Q: What does harmonic transition-state theory on RPBE//rev-vdW-DF2 give for the reaction Ru(EtCp)(dmpd)* → Ru(cyclo[C(CHCH3)CHCHCHCH])(dmpd)* + H* on Ru(10-11) (dmpd: 2,4-dimethylpentadienyl)?
A: The log10 of the probability of reaction per surface impingement from the gas at 300 °C is -12.9.

Task: estimate the harmonic transition-state theory on RPBE//rev-vdW-DF2 result for HCl(ads) → Cl(ads) + H(ads) on Mo(110) at 10.7 nm⁻² O precoverage (surface cell area 1.12 nm²) (remark: the layer has a lower arrangement that the search missed; any barrier to entering the layer is left out; the saddle is mainly another motion than the bond's breaking).
Answer: log10 of the reactive uptake coefficient at 300 °C, excluding site blocking by the layer -5.0